At the DFT-HSE06 level, Ga₂AlIn₃Sb₆ (space group P31m, no. 157) shows an electron effective mass of 0.04 electron masses.
According to MS0, AgLi₃Br₂ (space group I4/mmm, no. 139) (remark: doubtful: the gap is so narrow that the bands may be inverted) has an electron effective mass of 0.06 electron masses.
At the DFT-r2SCAN level, Ca2ZnO2ClBr (space group I4mm) (remark: doubtful) shows an electron effective mass of 0.86 electron masses.
According to DFT-r2SCAN, Ag2MgSiO4 (space group C2/m) has an electron effective mass of 0.42 electron masses.
At the DFT-PBEsol level, InAl2P2As (space group I-4m2) (remark: doubtful) shows an electron effective mass of 0.33 electron masses.
According to M11-L, CsKPdH2 (space group I4mm) has an electron effective mass of 0.53 electron masses.
According to DFT-HSE06, TlPS₂Se₂ (space group P1, no. 1) (remark: doubtful) has an electron effective mass of 0.48 electron masses.
At the DFT-r2SCAN level, Al2STe2 (space group I41md) shows an electron effective mass of 0.45 electron masses.
At the DFT-PBEsol level, PbCd₅S₄Se₂ (space group P3m1, no. 156) shows an electron effective mass of 0.19 electron masses.
According to DFT-r2SCAN, Hf2N2Se (space group Immm) (remark: doubtful) has an electron effective mass of 0.45 electron masses.
At the DFT-r2SCAN level, PbMg₄SiO₈ (space group P3m1, no. 156) shows an electron effective mass of 0.49 electron masses.
According to DFT-r2SCAN, In4GaAs4P (space group Imm2) (remark: doubtful: the gap is so narrow that the bands may be inverted) has an electron effective mass of 0.02 electron masses.
According to DFT-PBEsol, ordered Sc₀.₆₂₅In₀.₃₇₅N (space group Pmmm, no. 47) has an electron effective mass of 0.30 electron masses.
According to DFT-PBEsol, Hf₃Sr₂BaO₉ (space group P4/mmm, no. 123) has an electron effective mass of 0.46 electron masses.
At the HISS level, Al₄CO₄ (space group I4̄, no. 82) shows an electron effective mass of 0.39 electron masses.
According to r2SCAN+D4, AuCs₄Br₃ (space group Cmmm, no. 65) has an electron effective mass of 0.64 electron masses.
According to AM05, B₂NP (space group P3m1, no. 156) has an electron effective mass of 0.41 electron masses.
At the DFT-PBEsol level, HfAgCuMgTe₄ (space group I4̄, no. 82) (remark: doubtful) shows an electron effective mass of 0.45 electron masses.
At the DFT (LDA) level, B₅As₂Sb₃ (space group Imm2, no. 44) shows an electron effective mass of 0.29 electron masses.
At the BLYP level, SnCdK₂S₄ (space group I4̄2m, no. 121) shows an electron effective mass of 0.32 electron masses.
According to DFT-PBEsol, Ga4NPSbAs (space group I-4) has an electron effective mass of 0.06 electron masses.
At the DFT-PBEsol level, Sn₃AsO₄F₃ (space group R3, no. 146) shows an electron effective mass of 0.99 electron masses.
According to TPSS, MoNa₂F₅ (space group P4/mmm, no. 123) (remark: not the ground state) has an electron effective mass of 0.63 electron masses.
According to HLE17, NaSbSe3 (space group C2/m) has an electron effective mass of 0.40 electron masses.
At the DFT-HSE06 level, Mg4P6As12S (space group I-43m) shows an electron effective mass of 0.84 electron masses.
At the BEEF-vdW level, CaSb₂S₄ (space group R3̄m, no. 166) shows an electron effective mass of 0.31 electron masses.
According to DFT-r2SCAN, RhNaSSe (space group R3m, no. 160) has an electron effective mass of 0.34 electron masses.
According to r2SCAN+rVV10, KCoS2 (space group R3m) has an electron effective mass of 0.55 electron masses.
According to AM05, CaAl2Si2O8 (space group P-3) has an electron effective mass of 0.45 electron masses.
At the AK13 level, Cs2SCl6 (space group Fm-3m) shows an electron effective mass of 1.49 electron masses.
According to GLLB-SC, Sn2PtSe6 (space group P-31m) has an electron effective mass of 0.50 electron masses.
According to DFT-r2SCAN, Na₂GeSeTe (space group P2₁/m, no. 11) has an electron effective mass of 0.28 electron masses.